Q: What does DFT-r2SCAN give for Ca$_4$Y$_4$Mn$_2$Fe$_3$Zr$_3$O$_{24}$ (space group Cc, #9)?
A: The lead of the best altermagnetic order over the best other is 1.5 meV per magnetic atom, the mean altermagnetic splitting is 0.118 eV and the largest altermagnetic splitting is 0.44 eV.

Q: What does r2SCAN+U give for La$_3$TiO$_6$ (space group Cmc2$_1$, #36)?
A: The lead of the best altermagnetic order over the best other is -1.5 meV per magnetic atom.